Calculated properties

Crystal  Symmetry  Method  Lowest ω_opt(Γ) (< 0 if imaginary) [1/cm]
Al3NPSb  P3m1  PET-MAD-S 1.6 (machine-learned potential)  60.08